(112)-oriented MnCoAl<sub>2</sub> surface (I4/mmm, no. 139), slab: large by r²SCAN -> adsorption energy of Cl by r2SCAN -1.235 eV
delta′-dititanium nitride by r²SCAN (remark: −2.70 eV on another face) -> adsorption energy of Cl by r2SCAN -2.96 eV